Computed values

DFT (PBEsol) gives orthorhombic F₈MgSrZn₂ (#65) a calculated smallest direct gap of 4.820 eV.
SCAN+rVV10 predicts that monoclinic Hf₂S₅SeTi (#8) has a calculated smallest direct gap of 0.695 eV.
HISS gives a monoclinic N₂S₂SeY₄(010) slab (#12) (7.6 Å thick) a calculated smallest direct gap of 2.977 eV.
hybrid DFT (HSE06) predicts that a trigonal AlGeP(11-20) slab (#156) (9.8 Å thick) has a calculated smallest direct gap of 0.957 eV.
DFT-LDA predicts that the (11-20) surface of InAl4As4Sb (R3m) (8.3 Å film) has a calculated smallest direct gap of 1.336 eV.
hybrid DFT (HSE06) predicts that Ga3Al2P4Sb (Cm) has a calculated smallest direct gap of 1.601 eV.
hybrid DFT (HSE06) predicts that tetragonal AcBLi₂S₄ (#121) has a calculated smallest direct gap of 2.808 eV and a hole mass (harmonic mean over directions) of 0.739 m_e.
DFT-LDA gives a freestanding sheet of monoclinic FI₂KSn (#11) (1 monolayer) a calculated smallest direct gap of 2.786 eV.
MGGAC gives orthorhombic In₂S₃ (#44) a calculated smallest direct gap of 1.876 eV. As measured, In2S3 (β, I41/amd) has a smallest direct gap of 2.0 eV (300 K, optical).
HISS gives the (100) facet of avogadrite (BF₄K) (#62) (4.3 Å thick) a calculated smallest direct gap of 10.62 eV.
DFT (r2SCAN) gives an orthorhombic ordered AgGe₀.₅Si₀.₅S₂(010) slab (#31) (12.8 Å thick) a calculated smallest direct gap of 2.244 eV.
HISS+SOC gives a freestanding sheet of monoclinic PS₂SeZn (#12) (2L) a calculated smallest direct gap of 3.715 eV.